Computed values

At the r2SCAN meta-GGA level, NiZr₄Te₈ [P3̄m1, No. 164] shows a magnetic moment of 0.0 μB per atom.

At the r2SCAN+rVV10 level, Ag₁₅InSn₇TcSe₈S₁₆ [P1, No. 1] shows a magnetic moment of 0.0 μB per atom.

At the HSE06 hybrid DFT level, InAt [Fm3̄m, No. 225] shows a magnetic moment of 0.0 μB per atom.

At the r2SCAN meta-GGA level, Zr₅Al₃C [P6₃/mcm, No. 193] shows a magnetic moment of 0.0 μB per atom.

At the r2SCAN+rVV10 level, AuCrS₂ [R3̄m, No. 166] shows a magnetic moment of 0.0 μB per atom.

At the r2SCAN meta-GGA level, Ni5Zn3B2 [P4/mbm] shows a magnetic moment of 0.0 μB per atom.

At the HSE06 hybrid DFT level, Lu₂Si₂O₇ [Fd3̄m, No. 227] shows a magnetic moment of 0.0 μB per atom.

According to HSE06 hybrid DFT, La₂H₂TeF₂ [R3̄m, No. 166] has a magnetic moment of 0.0 μB per atom.

At the r2SCAN meta-GGA level, Li₂Sm₂Ge₃ [Cmcm, No. 63] (remark: 4f moments left out) shows a magnetic moment of 0.0 μB per atom.

At the r2SCAN meta-GGA level, Zr₆Ni₇Ga₁₆ [Fm3̄m, No. 225] shows a magnetic moment of 0.0 μB per atom.

At the r2SCAN meta-GGA level, AgCuAl2Te4 [I-4] shows a magnetic moment of 0.0 μB per atom.

At the r2SCAN meta-GGA level, CeZr₆Sn₁₆TcO₄₈ [P3̄1m, No. 162] (remark: the magnetic order is undecided) shows a magnetic moment of 0.0 μB per atom.

At the r2SCAN meta-GGA level, Nb₁₅VMn₁₆ [Fm3̄m, No. 225] shows a magnetic moment of 0.0 μB per atom.

According to r2SCAN+rVV10, Y₃ScS₆ [P2₁/m, No. 11] has a magnetic moment of 0.0 μB per atom.

At the r2SCAN meta-GGA level, K₂CaAu₃As₃ [P6₃/mmc, No. 194] (remark: the magnetic order is undecided) shows a magnetic moment of 0.0 μB per atom.

According to r2SCAN+rVV10, Na₂MgCl₄ [Pbam, No. 55] has a magnetic moment of 0.0 μB per atom.

At the r2SCAN meta-GGA level, MnWN₂ [P6₃/mmc, No. 194] shows a magnetic moment of 0.0 μB per atom.

According to r2SCAN meta-GGA, CaIr₂Sn [Cmcm, No. 63] has a magnetic moment of 0.0 μB per atom.

At the r2SCAN meta-GGA level, TlAgMgCdSe₄ [P4̄2c, No. 112] shows a magnetic moment of 0.0 μB per atom.

At the r2SCAN meta-GGA level, Sc4Pd3Si [Im-3m] shows a magnetic moment of 0.0 μB per atom.

According to r2SCAN meta-GGA, Cs2MgI2Br2 [I4/mmm] has a magnetic moment of 0.0 μB per atom.

According to r2SCAN meta-GGA, A15 V₃Ge (remark: the magnetic order is undecided) has a magnetic moment of 0.1 μB per atom.

At the r2SCAN meta-GGA level, RhIrB₂ [Pmma, No. 51] shows a magnetic moment of 0.0 μB per atom.

At the r2SCAN meta-GGA level, Ti2W7N10 [I4/mmm] shows a magnetic moment of 0.0 μB per atom.

At the r2SCAN meta-GGA level, Ta₃W₅Mo₄ [C2/m, No. 12] shows a magnetic moment of 0.0 μB per atom.

At the r2SCAN meta-GGA level, Ce2CuGa3 [P6/mmm] shows a magnetic moment of 0.0 μB per atom.

At the r2SCAN meta-GGA level, AgSn₃Te₄ [Pm3̄m, No. 221] shows a magnetic moment of 0.0 μB per atom.

According to r2SCAN meta-GGA, ScHf₂Tl₂N₂ [P3̄m1, No. 164] has a magnetic moment of 0.0 μB per atom.

At the r2SCAN+rVV10 level, Na₂Pd₅SiI₂Br₂ [I4/mmm, No. 139] shows a magnetic moment of 0.0 μB per atom.

At the r2SCAN meta-GGA level, michenerite (BiPdTe) shows a magnetic moment of 0.0 μB per atom.

According to r2SCAN meta-GGA, Cu2ZnSnSe3S [P1] has a magnetic moment of 0.0 μB per atom.

At the r2SCAN+rVV10 level, K2In(HF2)S2 [C2221] shows a magnetic moment of 0.0 μB per atom.